1. LaMnO₄ [No. 14]: r²SCAN+U spin splitting between the valence band edges 1.20 eV, E_CBM(opposite spin) − E_CBM 0.96 eV
2. NpO₆Sc₂ [No. 136]: r²SCAN+U d_NN(Np–O) 2.06 Å, d_NN(Sc–O) 2.09 Å